First-principles data

Crystal; Space group; Case; Theory; Surface formation energy [J/m^2]
CdHgBeTe3; P3m1; (11-20) surface, 4.5 Å film; PBE; 0.08
ordered Si0.5Ge0.5O2; No. 65; (100)-oriented surface, 6.1 Å thick film; rigid-ion Morse (force field); 1.80